DFT results

Compound; Space group; Theory; Ideal switching field upper bound [MV/cm]
BeGeN2; Pna21; r2SCAN meta-GGA; 52.4